First-principles data

DFT-HSE06 predicts that RbSn3As3 (Pnma, No. 62) has a calculated VBM–CBM gap of 0.99 eV.

r2SCAN+rVV10 gives Mg2InBi (P4/mmm) a number of electrons in occupied 5s states per In atom of 1.7, a centre of gravity of the occupied In 5s states with respect to the Fermi energy of -5.19 eV, a number of electrons in occupied 5p states per In atom of 2.6, a centre of gravity of the occupied In 5p states with respect to the Fermi energy of -3.02 eV, a number of electrons in occupied 6s states per Bi atom of 1.9 and a centre of gravity of the occupied Bi 6s states with respect to the Fermi energy of -11.19 eV.

DFT-r2SCAN gives Mg15Al (P-6m2) a 11 component of the elastic stiffness tensor in Voigt notation of 75.1 GPa, a 12 component of the elastic stiffness tensor in Voigt notation of 28.3 GPa, a 13 component of the elastic stiffness tensor in Voigt notation of 21.2 GPa, a 33 component of the elastic stiffness tensor in Voigt notation of 82.2 GPa and a 44 component of the elastic stiffness tensor in Voigt notation of 20.1 GPa.

DFT-r2SCAN gives PdGeTeO6 (P-31c) an electron DOS mass mde of 7.5 m₀, an effective density of states in the conduction band at 300 K of 5.2e+20 per cm³, an energy offset of the next same-spin conduction band of 0.15 eV, a hole effective mass of 7.1 m₀, a hole density-of-states effective mass of 19 m₀ and a 300 K effective density of valence-band states NV of 2e+21 per cm³.